DFT results

crystal; space group; case; experiment; functional; remark; result
NaBrCl2; R-3m; -; -; HISS; doubtful: it relaxed to a cell whose proportions differ from the given one's by over 8%; lowest optical phonon frequency at Γ (imaginary shown as negative) -83.83 cm^-1
HgZn3Se3Te; Pmm2, orthorhombic; -; -; HSE; -; lowest optical phonon frequency at Γ (imaginary shown as negative) 32.22 cm^-1
Nb3W3Ge2Si; P-62m, hexagonal; -; -; MACE-MPA-0 (machine-learned potential); -; lowest optical phonon frequency at Γ (imaginary shown as negative) 86.91 cm^-1
In4AlP4Sb; Imm2, orthorhombic; uniaxially strained by +0.75% along [010]; -; HSE; -; lowest optical phonon frequency at Γ (imaginary shown as negative) 41.90 cm^-1
Cu7Si; Fm-3m, cubic; uniaxially strained by -0.5% along [110]; -; PET-OMAD-S (machine-learned potential); -; lowest optical phonon frequency at Γ (imaginary shown as negative) 88.20 cm^-1
CaSc2Au3; P4/mmm; -; -; GGA-PBEsol; -; "lowest optical phonon frequency at Γ (imaginary shown as negative) 49.25 cm^-1; phonon contribution to the basal-plane electrical resistivity at room temperature 20.06 μΩ-cm; c-axis electron-phonon resistivity at room temperature 44.76 μΩ-cm; e-ph coupling constant 0.456; mean free path of electrons at room temperature 5.484 nm"
SrAgO2; P4/mmm, tetragonal; uniaxially strained by +1.6% along [001]; -; HISS; -; lowest optical phonon frequency at Γ (imaginary shown as negative) 105.2 cm^-1
Mn2Hg2STe3; R3m, rhombohedral; -; -; MACE-MPA-0 (machine-learned potential); -; lowest optical phonon frequency at Γ (imaginary shown as negative) 19.45 cm^-1
Ga3AlP3Sb; R3m, rhombohedral; -; -; GAM; -; lowest optical phonon frequency at Γ (imaginary shown as negative) 49.17 cm^-1
thortveitite-type Sc2Si2O7; -; (001) biaxial strain, ε∥ = +2.4%, ε⊥ = 0; unstrained Sc2Si2O7 (C2/m): refractive index = 1.785 (at 589 nm, middle principal value); r²SCAN; -; "lowest optical phonon frequency at Γ (imaginary shown as negative) 142.8 cm^-1; average high-frequency dielectric constant 3.346; static refractive index n(0) averaged over directions 1.829"
CaCd2ZnSe4; R3m; at 1 GPa; -; HSE; -; lowest optical phonon frequency at Γ (imaginary shown as negative) 17.83 cm^-1
SrNbP2O8; C2/m; -; -; GGA-PBEsol; -; lowest optical phonon frequency at Γ (imaginary shown as negative) 25.16 cm^-1
GaSF; R3m, rhombohedral; under an applied pressure of 6 GPa; -; PET-OMAD-S+D3(BJ) (machine-learned potential); -; lowest optical phonon frequency at Γ (imaginary shown as negative) 75.29 cm^-1
Hg4S2SeTe; Cm; -; -; PET-OMAD-S (machine-learned potential); -; lowest optical phonon frequency at Γ (imaginary shown as negative) -51.26 cm^-1
TaMo2; Fd-3m, cubic; -; -; HISS; -; lowest optical phonon frequency at Γ (imaginary shown as negative) 121.0 cm^-1
NaAlI4; I-4; on the lattice of CuAlI4; -; N12; -; "lowest optical phonon frequency at Γ (imaginary shown as negative) 22.62 cm^-1; average high-frequency dielectric constant 3.360; static refractive index n(0) averaged over directions 1.833; double refraction (ne − no) 0.017"
TiSnPtS6; P3m1; on the lattice of TiSnPtSe6; -; rVV10; -; lowest optical phonon frequency at Γ (imaginary shown as negative) -133.2 cm^-1
Nb5Pt3; Cmmm, orthorhombic; -; -; HSE; -; lowest optical phonon frequency at Γ (imaginary shown as negative) 49.42 cm^-1
B2PAs; P-4m2; -1.5% biaxial strain in the (100) plane; -; r²SCAN; -; lowest optical phonon frequency at Γ (imaginary shown as negative) 259.9 cm^-1
CaHfPt2Sn; I-4m2, tetragonal; with the lattice vectors of CaTiPt2Sn; -; r²SCAN; -; lowest optical phonon frequency at Γ (imaginary shown as negative) 86.94 cm^-1
TiSnTe; P4/nmm, tetragonal; -; -; GGA-PBEsol; -; lowest optical phonon frequency at Γ (imaginary shown as negative) 71.75 cm^-1
NaAgGa2Te4; I-4, tetragonal; biaxially strained by -0.75% in the (001) plane; -; PET-OMat-S (machine-learned potential); -; lowest optical phonon frequency at Γ (imaginary shown as negative) 25.17 cm^-1
InSbSe2; P4/mmm, tetragonal; -; -; MACE-MPA-0 (machine-learned potential); -; lowest optical phonon frequency at Γ (imaginary shown as negative) -80.60 cm^-1
SrAg2PbS4; I-42m, tetragonal; uniaxially strained by +1.5% along [100]; -; GGA-PBEsol; -; lowest optical phonon frequency at Γ (imaginary shown as negative) 53.79 cm^-1
Fe2CuAl3; P4/mmm, tetragonal; uniaxially strained by -1.5% along [110]; -; r²SCAN; -; lowest optical phonon frequency at Γ (imaginary shown as negative) 151.8 cm^-1
OsOI2; Immm, orthorhombic; -; -; vdW-DF-cx; -; lowest optical phonon frequency at Γ (imaginary shown as negative) 65.32 cm^-1
Cs2TiBr4Cl2; I4/mmm, tetragonal; -; -; GGA-PBEsol; -; "lowest optical phonon frequency at Γ (imaginary shown as negative) 30.78 cm^-1; average high-frequency dielectric constant 3.833; static refractive index n(0) averaged over directions 1.958"
γ′-TiNi3; -; -; -; HSE; -; lowest optical phonon frequency at Γ (imaginary shown as negative) 185.7 cm^-1
Mg2SiGeAs4; I-4, tetragonal; -; -; MACE-MPA-0 (machine-learned potential); -; lowest optical phonon frequency at Γ (imaginary shown as negative) 68.61 cm^-1
Ti; P6/mmm, hexagonal; uniaxially strained by +2.4% along [1-100]; -; DFT-LDA; -; lowest optical phonon frequency at Γ (imaginary shown as negative) 132.0 cm^-1
Au3SbSe4; I-42m, tetragonal; -; -; GGA-PBEsol; -; lowest optical phonon frequency at Γ (imaginary shown as negative) 16.04 cm^-1
TiRhCu2; P4/mmm, tetragonal; -; -; SG4; -; lowest optical phonon frequency at Γ (imaginary shown as negative) 167.1 cm^-1